Calculated properties

* GaCoRuZr [F-43m], Mn incorporated on the Co sublattice (Mn_Co), dopant: Mn, 25%: PBEsol+DMFT largest lasting moment of a d shell in the paramagnet 2.672 μB, largest instantaneous moment of a d shell 3.042 μB
* (010)-oriented Al2InNiIr2Ti3 surface [Amm2], 12.5 Å thin film: HSE work function 4.31 eV